Calculated properties

KNO3 (space group R3m) / LDA / hole effective mass m_h* harmonically averaged over directions 2.830 m_e
AlZrC2 (space group #123) / PET-OMat-S (machine-learned potential) / K_0 182 GPa